- ordered AlAs0.75Sb0.25 (Pmm2, #25), +0.5% isotropic strain within the (001) plane: r2SCAN+rVV10 V/N 24.4 A^3/atom